Task: estimate the r2SCAN+rVV10 shifted to the HSE06 gap result for NbOBr2Cl [C2, no. 5].
Answer: onset of direct absorption at 1 per μm 3.36 eV, theoretical onset above band gap 0.27 eV, onset of direct absorption at 10 per μm 3.46 eV, direct absorption at 589 nm 0.00 per μm and efficiency of an ideal solar cell 0.5 μm thick by direct absorption 2.1 %

Task: estimate the r2SCAN+rVV10 shifted to the HSE06 gap result for C28H40B2N8Ni [P-1].
Answer: onset of direct absorption at 1 per μm 5.85 eV, theoretical onset above band gap 1.18 eV, onset of direct absorption at 10 per μm 6.32 eV, direct absorption at 589 nm 0.00 per μm and efficiency of an ideal solar cell 0.5 μm thick by direct absorption 0.0 %

Q: What does r2SCAN shifted to the HSE06 gap give for the bismuth zinc vanadium oxide BiZn2VO6 [P-1, no. 2]?
A: The onset of direct absorption at 1 per μm is 4.08 eV, the theoretical onset above band gap is 0.04 eV, the onset of direct absorption at 10 per μm is 4.30 eV, the direct absorption at 589 nm is 0.00 per μm and the efficiency of an ideal solar cell 0.5 μm thick by direct absorption is 0.0 %.

Q: What does r2SCAN+rVV10 shifted to the HSE06 gap give for the francium rubidium thallium chloride FrRbTl2Cl8 [I-4, no. 82]?
A: The onset of direct absorption at 1 per μm is 3.85 eV, the theoretical onset above band gap is 0.00 eV, the onset of direct absorption at 10 per μm is 4.17 eV, the direct absorption at 589 nm is 0.00 per μm and the efficiency of an ideal solar cell 0.5 μm thick by direct absorption is 0.2 %.

Task: estimate the r2SCAN+rVV10 shifted to the HSE06 gap result for the rubidium lanthanum cerium selenide Rb4La3CeSe8 [R-3m, no. 166].
Answer: onset of direct absorption at 1 per μm 4.71 eV, theoretical onset above band gap 1.73 eV, onset of direct absorption at 10 per μm 4.87 eV, direct absorption at 589 nm 0.00 per μm and efficiency of an ideal solar cell 0.5 μm thick by direct absorption 1.1 %

Q: What does r2SCAN+U shifted to the HSE06 gap give for the gallium chromium vanadium oxide Ga2CrVO6 [R3, no. 146]?
A: The onset of direct absorption at 1 per μm is 3.14 eV, the theoretical onset above band gap is 0.03 eV, the onset of direct absorption at 10 per μm is 4.43 eV, the direct absorption at 589 nm is 0.00 per μm and the efficiency of an ideal solar cell 0.5 μm thick by direct absorption is 2.3 %.

Q: What does r2SCAN shifted to the HSE06 gap give for the calcium zirconium oxide CaZr4O9 [C2/m, no. 12]?
A: The onset of direct absorption at 1 per μm is 3.89 eV, the theoretical onset above band gap is 0.43 eV, the onset of direct absorption at 10 per μm is 6.10 eV, the direct absorption at 589 nm is 0.00 per μm and the efficiency of an ideal solar cell 0.5 μm thick by direct absorption is 0.4 %.

Q: What does r2SCAN shifted to the HSE06 gap give for Mg3PoO6 [R-3, no. 148]?
A: The onset of direct absorption at 1 per μm is 3.48 eV, the theoretical onset above band gap is 0.32 eV, the onset of direct absorption at 10 per μm is 3.92 eV, the direct absorption at 589 nm is 0.00 per μm and the efficiency of an ideal solar cell 0.5 μm thick by direct absorption is 1.2 %.

Task: estimate the r2SCAN+U shifted to the HSE06 gap result for Na2CoV2O4F6·2H2O [P21/c].
Answer: onset of direct absorption at 1 per μm 3.51 eV, theoretical onset above band gap 0.11 eV, onset of direct absorption at 10 per μm 3.87 eV, direct absorption at 589 nm 0.00 per μm and efficiency of an ideal solar cell 0.5 μm thick by direct absorption 1.2 %

Task: estimate the r2SCAN+rVV10 shifted to the HSE06 gap result for the cesium strontium samarium bromide CsSrSmBr6 [P-31c, no. 163] (remark: 4f levels left out).
Answer: onset of direct absorption at 1 per μm 5.81 eV, theoretical onset above band gap 0.02 eV, onset of direct absorption at 10 per μm 5.85 eV, direct absorption at 589 nm 0.00 per μm and efficiency of an ideal solar cell 0.5 μm thick by direct absorption 0.0 %

Q: What does r2SCAN shifted to the HSE06 gap give for Li7AsN4 [P42/nmc]?
A: The onset of direct absorption at 1 per μm is 4.79 eV, the theoretical onset above band gap is 0.70 eV, the onset of direct absorption at 10 per μm is 5.12 eV, the direct absorption at 589 nm is 0.00 per μm and the efficiency of an ideal solar cell 0.5 μm thick by direct absorption is 0.0 %.

Q: What does r2SCAN shifted to the HSE06 gap give for K3PmTm2O6 [C2/m] (remark: 4f levels left out)?
A: The onset of direct absorption at 1 per μm is 5.65 eV, the theoretical onset above band gap is 0.19 eV, the onset of direct absorption at 10 per μm is 5.78 eV, the direct absorption at 589 nm is 0.00 per μm and the efficiency of an ideal solar cell 0.5 μm thick by direct absorption is 0.0 %.